TlZnCl3 (P63/mmc)
functional: r2SCAN+rVV10
density: 5.20 g/cm³
energy above competing phases: 20 meV/atom
cohesive energy: 2.94 eV/atom

rhombohedral LaCoO<sub>3</sub> (R-3c, no. 167)
functional: r²SCAN
density: 7.41 g/cm³
energy above competing phases: 7 meV/atom
observed: density 7280 kg/m³ (298 K, from lattice constants)

SiGeO<sub>4</sub>-STF at T = 320 K and P = 4 bar, Cl<sub>2</sub>/N<sub>2</sub> mixture with 5% Cl<sub>2</sub>, desorption pressure 0.02 bar
functional: VASP (rev-vdW-DF2)
working capacity: 0.430 mmol/g

inverse perovskite La<sub>3</sub>InN
functional: PBE
density: 6.66 g/cm³
cohesive energy: 4.93 eV/atom
states at Fermi level: 0.52 per eV per atom
observed: density 6.821 g/cm³ (cubic, calculated from X-ray lattice parameter)

rhombohedral Ru<sub>2</sub>Os<sub>2</sub>B<sub>3</sub> (R3m, no. 160)
functional: r²SCAN
net moment: 0.00 μB per atom

ThNBr (P4/nmm)
functional: r2SCAN+D4
volume: 21.5 Å³ per atom

tetragonal ThOS(001) surface (P4/nmm, no. 129)
functional: band alignment in G0W0 (on r2SCAN's bands)
ionisation energy by G0W0: 7.37 eV
electron affinity by G0W0 at the most stable face: 4.79 eV

tetragonal VRe<sub>2</sub>Si<sub>2</sub> (I4/mmm, no. 139)
functional: a learned potential, on a structure that the potential relaxed and DFT didn't
volume by a learned potential, on a structure that it relaxed and DFT didn't: 13.26 Å³ per atom
formation energy by a learned potential, on a structure that it relaxed and DFT didn't: -0.386 eV per atom
energy above rivals by a learned potential, on a structure that it relaxed and DFT didn't: 4 meV per atom

monoclinic TlInBr<sub>4</sub>Cl<sub>2</sub> (C2, no. 5)
functional: r2SCAN+rVV10
density: 4.85 g/cm³
energy above competing phases: 18 meV/atom
cohesive energy: 2.62 eV/atom

Na3Dy5Cl18 (P3)
functional: r²SCAN
density: 4.26 g/cm³
energy above competing phases: 25 meV/atom

tetragonal MgCo<sub>2</sub>P<sub>2</sub>(001) surface (I4/mmm, no. 139)
functional: RPBE
adsorption energy of C by RPBE: 3.10 eV
adsorption energy of CH3 by RPBE: 0.38 eV
adsorption energy of C less that of CH3 by RPBE: 2.73 eV

tetragonal HoHfN<sub>2</sub> (P4/mmm, no. 123)
functional: r²SCAN
volume: 12.7 Å³ per atom